Calculated properties

Task: estimate the transition-state theory on rev-vdW-DF2//r2SCAN+rVV10 result for the reaction [C4H9S]* + MoO2Cl2 → Cl* + [C4H9S]MoO2Cl at a full inhibitor layer of butanethiol (bound by BuSH → C4H9S* + ½ H2; 7.0 per nm²), less one molecule per cell, on bare Rh(111) slab (0.99 nm² cell, gas at 10 Pa) (remark: not checked against measurements; from a constrained structure, not a true saddle; its electronic state is in doubt; r2SCAN+rVV10's magnetism here may be an artefact; the reference layer relaxed to a lower form; the separated products may be too high; the top may be a constrained point on the way into the layer; with estimated vibrations).
Answer: log10 of net reaction events per site per second at 250 °C, disregarding competing reactions -13.4, log10 of net reaction events per site per second at 400 °C, disregarding competing reactions -10.4 and log10 of net reaction events per site per second at 550 °C, disregarding competing reactions -8.5

Task: estimate the transition-state theory on r2SCAN+rVV10 result for the reaction O-H* + Ir(acac)3 → O-Ir(acac)2* + Hacac (Ir(acac)3 = tris(acetylacetonato)iridium) at a full inhibitor layer of (dimethylamino)trimethylsilane (bound by SiMe3(NMe2) + H* → SiC3H9* + C2H7N; 2.8 per nm²), less one molecule per cell, on a-SiO2 (4.1 OH/nm²) (1.45 nm² cell, gas at 10 Pa) (remark: not checked against measurements; from a constrained structure, not a true saddle; one patch of a glass that a learned potential made; the slab has a lower form; the top may be a constrained point on the way into the layer; with estimated vibrations).
Answer: log10 of net reaction events per site per second at 150 °C, disregarding competing reactions -14.7, log10 of net reaction events per site per second at 250 °C, disregarding competing reactions -12.0 and log10 of net reaction events per site per second at 350 °C, disregarding competing reactions -10.6

Q: What does transition-state theory on HSE06-D3(BJ)//r2SCAN+rVV10 give for the reaction Ru(acac)2(CO)2 → RuC12H14O6* (in which the surface's O-H bond parts; Ru(acac)2(CO)2 = bis(acetylacetonato)dicarbonylruthenium) on wurtzite CoO(0001) with 5.7 bridging OH per nm² (a model of cobalt's native oxide) (1.40 nm² cell, gas at 10 Pa) (remark: r2SCAN+rVV10 missed its lab check on sticking probabilities; a lower, reacted state exists; the product can fall back, so it assumes a further step that takes 1 s)?
A: The log10 of net reaction events per site per second at 150 °C, disregarding competing reactions is -3.7, the log10 of net reaction events per site per second at 250 °C, disregarding competing reactions is -3.6, the log10 of net reaction events per site per second at 350 °C, disregarding competing reactions is -4.2 and the log10 of net reaction events per site per second at 450 °C, disregarding competing reactions is -5.8.

Task: estimate the transition-state theory on optB88-vdW//r2SCAN+rVV10 result for the reaction Hf(NEtMe)4 → HfC12H32N4(H)* (in which the surface's O-H bond parts, with what it took from the surface in brackets; Hf(NEtMe)4 = tetrakis(ethylmethylamido)hafnium) at a full inhibitor layer of bis(dimethylamino)dimethylsilane (bound by SiMe2(NMe2)2 + H* → SiC4H12N* + C2H7N; 1.7 per nm²) on amorphous HfO2 with 6.7 OH per nm² (1.19 nm² cell, gas at 10 Pa) (remark: not checked against measurements; a product has no bond to the surface, and might desorb; one patch of a glass that a learned potential made; the product can fall back, so it assumes a further step that takes 1 s; with estimated vibrations).
Answer: log10 of net reaction events per site per second at 150 °C, disregarding competing reactions -6.9, log10 of net reaction events per site per second at 250 °C, disregarding competing reactions -9.1 and log10 of net reaction events per site per second at 350 °C, disregarding competing reactions -10.6

Task: estimate the transition-state theory on rev-vdW-DF2//r2SCAN+rVV10 result for the reaction [C6H6N]* + HfCl4 → Cl* + [C6H6N]HfCl3 at a full inhibitor layer of aniline (bound by aniline + OH* → C6H6N* + H2O; 4.9 per nm²), less one molecule per cell, on hydroxylated (0001) face of hexagonal wurtzite ZnO with OH in bridging positions at 5.6 groups per nm² (1.44 nm² cell, gas at 10 Pa) (remark: not checked against measurements; from a constrained structure, not a true saddle; in the adsorbed product the ligand only bridges to the surface; the constraint may raise the top; the polar slab has an unscreened field; with estimated vibrations).
Answer: log10 of net reaction events per site per second at 150 °C, disregarding competing reactions -11.9, log10 of net reaction events per site per second at 250 °C, disregarding competing reactions -9.8 and log10 of net reaction events per site per second at 350 °C, disregarding competing reactions -8.4

Q: What does transition-state theory on optB88-vdW//r2SCAN+rVV10 give for the reaction [CH2O3S]H* + RuO4 → [CH2O3S]ORuO2(OH)* at a full inhibitor layer of methanesulfonic acid (bound by MeSO3H → CH3SO3* + ½ H2; 5.6 per nm²) on clean TiN(100) (1.78 nm² cell, gas at 10 Pa) (remark: not checked against measurements; an unconfirmed saddle; its electronic state is in doubt; the adsorbed precursor is ionized, so this holds only at about one per cell; with estimated vibrations)?
A: The log10 of net reaction events per site per second at 150 °C, disregarding competing reactions is -11.7, the log10 of net reaction events per site per second at 250 °C, disregarding competing reactions is -9.6 and the log10 of net reaction events per site per second at 350 °C, disregarding competing reactions is -8.2.

Task: estimate the transition-state theory on r2SCAN+rVV10 result for the reaction [C8H18O3P]* + Mo(CO)6 → [C8H18O3P]Mo(CO)5* + CO at a full inhibitor layer of octylphosphonic acid (bound by OctPO3H2 → PC8H18O3* + ½ H2; 5.9 per nm²), less one molecule per cell, on bare Mo(110) slab (1.54 nm² cell, gas at 10 Pa) (remark: not checked against measurements; from a constrained structure, not a true saddle; the final products' energy is unknown; the reference layer relaxed to a lower form; with estimated vibrations).
Answer: log10 of net reaction events per site per second at 150 °C, disregarding competing reactions -64.4, log10 of net reaction events per site per second at 250 °C, disregarding competing reactions -52.8 and log10 of net reaction events per site per second at 350 °C, disregarding competing reactions -44.9

Q: What does transition-state theory on optB88-vdW//r2SCAN+rVV10 give for the reaction Ru(EtCp)2 → C14H17Ru* + H* (by C-H scission; Ru(EtCp)2 = bis(ethylcyclopentadienyl)ruthenium) at a full inhibitor layer of (dimethylamino)dimethyl(3,3,3-trifluoropropyl)silane (bound by SiMe2(C2H4CF3)(NMe2) → SiC7H15NF3* + ½ H2; 1.9 per nm²) on bare Ru(0001) slab (1.57 nm² cell, gas at 10 Pa) (remark: not checked against measurements; an unconfirmed saddle; assumes that the H is carried off; may include the layer's own decomposition; other bonds change too; the inhibitors move aside, over an unknown barrier; the true top may be higher; with estimated vibrations)?
A: The log10 of net reaction events per site per second at 250 °C, disregarding competing reactions is 4.1 and the log10 of net reaction events per site per second at 350 °C, disregarding competing reactions is 4.1.

Q: What does transition-state theory on rev-vdW-DF2//r2SCAN+rVV10 give for the reaction [C6H6N]* + HfCp2Me2 → Me* + [C6H6N]Hf(C5H5)2Me* (HfCp2Me2 = bis(cyclopentadienyl)dimethylhafnium) at a full inhibitor layer of aniline (bound by aniline → C6H6N* + ½ H2; 2.7 per nm²) on bare W(110) (1.48 nm² cell, gas at 10 Pa) (remark: not checked against measurements; from a constrained structure, not a true saddle; its electronic state is in doubt; the product can fall back, so it assumes a further step that takes 1 s; with estimated vibrations)?
A: The log10 of net reaction events per site per second at 150 °C, disregarding competing reactions is -4.4, the log10 of net reaction events per site per second at 250 °C, disregarding competing reactions is -6.8 and the log10 of net reaction events per site per second at 350 °C, disregarding competing reactions is -8.4.

Q: What does transition-state theory on r2SCAN+rVV10 give for the reaction O-H* + MoO2Cl2 → O-MoO2Cl* + HCl at a full inhibitor layer of butylsilane (bound by SiH3(nBu) + H* → SiC4H11* + H2; 2.7 per nm²), less one molecule per cell, on a-Al2O3 (7.2 OH/nm²) (1.11 nm² cell, gas at 10 Pa) (remark: not checked against measurements; a higher saddle may lie on the way; an unconfirmed saddle; one patch of a glass that a learned potential made; the separated products may be too high; the slab has a lower form; with estimated vibrations)?
A: The log10 of net reaction events per site per second at 250 °C, disregarding competing reactions is 2.7, the log10 of net reaction events per site per second at 400 °C, disregarding competing reactions is 1.9 and the log10 of net reaction events per site per second at 550 °C, disregarding competing reactions is 1.4.

Q: What does transition-state theory on rev-vdW-DF2//r2SCAN+rVV10 give for the reaction Hf(NMe2)4 → C8H23HfN4* + H* (by C-H scission; Hf(NMe2)4 = tetrakis(dimethylamido)hafnium) at a full inhibitor layer of (dimethylamino)trimethylsilane (bound by SiMe3(NMe2) → SiC5H14N* + H*; 2.7 per nm²), less one molecule per cell, on bare CoSi2(111) slab with a Si-Co-Si top trilayer (1.10 nm² cell, gas at 10 Pa) (remark: not checked against measurements; assumes that the H is carried off; with estimated vibrations)?
A: The log10 of net reaction events per site per second at 150 °C, disregarding competing reactions is -16.1, the log10 of net reaction events per site per second at 250 °C, disregarding competing reactions is -14.7 and the log10 of net reaction events per site per second at 350 °C, disregarding competing reactions is -13.7.

Q: What does transition-state theory on optB88-vdW//r2SCAN+rVV10 give for the reaction 2 PC8H18O3* → PC8H18O2* + PC8H17O3* + HO* at a full inhibitor layer of octylphosphonic acid (bound by OctPO3H2 → PC8H18O3* + ½ H2; 5.4 per nm²) on bare Cu(111) slab (1.48 nm² cell) (remark: r2SCAN+rVV10 missed its lab check on layers' densities and losses; a lower path may exist; faster ways of decomposing weren't searched; other bonds change too; the product can fall back, so it assumes a further step that takes 1 s; the products may lie far above their lowest places; with estimated vibrations)?
A: The log10 of net reaction events per site per second at 150 °C, disregarding competing reactions is -25.6, the log10 of net reaction events per site per second at 250 °C, disregarding competing reactions is -20.7, the log10 of net reaction events per site per second at 350 °C, disregarding competing reactions is -17.4 and the log10 of net reaction events per site per second at 450 °C, disregarding competing reactions is -15.0.

Task: estimate the transition-state theory on optB88-vdW//r2SCAN+rVV10 result for the reaction Mo(CO)6 → Mo(CO)5* + CO on θ-phase TaN(0001) capped by one monolayer of NH in the next N positions (0.89 nm² cell, gas at 10 Pa) (remark: r2SCAN+rVV10 missed its lab check on sticking probabilities; a product has no bond to the surface, and might desorb; a structure isn't fully relaxed; its electronic state is in doubt).
Answer: log10 of net reaction events per site per second at 150 °C, disregarding competing reactions -8.6, log10 of net reaction events per site per second at 250 °C, disregarding competing reactions -6.7, log10 of net reaction events per site per second at 350 °C, disregarding competing reactions -5.4 and log10 of net reaction events per site per second at 450 °C, disregarding competing reactions -4.5

Q: What does transition-state theory on ωB97M-V//r2SCAN+rVV10 give for the reaction F* + Hf(NEtMe)4 → NEtMe* + HfF(NEtMe)3 (Hf(NEtMe)4 = tetrakis(ethylmethylamido)hafnium) on amorphous Si3N4 with F and NH surface densities of 4.3 and 4.3 nm⁻², respectively (1.16 nm² cell, gas at 10 Pa) (remark: r2SCAN+rVV10 missed its lab check on sticking probabilities; crowded by its periodic images; its edge-sharing tetrahedra may be unusually reactive; one patch of a glass that a learned potential made; the slab has a lower form; with estimated vibrations)?
A: The log10 of net reaction events per site per second at 150 °C, disregarding competing reactions is -0.4, the log10 of net reaction events per site per second at 250 °C, disregarding competing reactions is -1.3, the log10 of net reaction events per site per second at 350 °C, disregarding competing reactions is -1.9 and the log10 of net reaction events per site per second at 450 °C, disregarding competing reactions is -2.3.

Q: What does transition-state theory on HSE06-D3(BJ)//r2SCAN+rVV10 give for the reaction [C4H9S]* + Ru(tmm)(CO)3 → [C4H9S]Ru(tmm)(CO)2* + CO (Ru(tmm)(CO)3 = tricarbonyl(trimethylenemethane)ruthenium) at a full inhibitor layer of butanethiol (bound by BuSH + OH* → C4H9S* + H2O; 5.8 per nm²) on OH-terminated hexagonal La2O3(0001) at a coverage of 10.0 OH nm⁻² (1.20 nm² cell, gas at 10 Pa) (remark: not checked against measurements; from a constrained structure, not a true saddle; the final products' energy is unknown; the slab has a lower form; the surface has many forms, and lower ones may exist; with estimated vibrations)?
A: The log10 of net reaction events per site per second at 150 °C, disregarding competing reactions is -73.8, the log10 of net reaction events per site per second at 250 °C, disregarding competing reactions is -60.0 and the log10 of net reaction events per site per second at 350 °C, disregarding competing reactions is -50.6.

Task: estimate the transition-state theory on r2SCAN+rVV10 result for the reaction C5H13O2Si* → C3H7* + C2H6O2Si* at a full inhibitor layer of trimethoxy(propyl)silane (bound by Si(nPr)(OMe)3 → SiC5H13O2* + CH3O*; 1.3 per nm²) on bare (001) face of TiSi2 in the C54 structure (Strukturbericht notation) (1.57 nm² cell) (remark: this method missed its lab check on layers' densities and losses; other bonds change too; the product can fall back, so it assumes a further step that takes 1 s; the products may lie far above their lowest places; the slab has a lower form; with estimated vibrations).
Answer: log10 of net reaction events per site per second at 150 °C, disregarding competing reactions -10.6 and log10 of net reaction events per site per second at 250 °C, disregarding competing reactions -8.6